Formula  Symmetry  System  Functional  Result
Co3TiS5  P-3m1  -  r2SCAN+rVV10  heat of formation -0.8 eV/atom
tetragonal manganese hafnium molybdenum nitride (Mn<sub>2</sub>Hf<sub>3</sub>MoN<sub>3</sub>)  P4/mmm, no. 123  -  r2SCAN  heat of formation -1.2 eV/atom
NaInGe  P4/nmm  (001) surface  r2SCAN  E<sub>surf</sub> 0.2 J m⁻²
antiperovskite MgCo<sub>3</sub>C  Pm-3m, no. 221  (1 1 1) facet  r2SCAN  E<sub>surf</sub> 2.2 J m⁻²